formula	space group	method	bulk modulus [GPa]
Ir2NiSi6	No. 164	PET-OMat-S (machine-learned potential)	165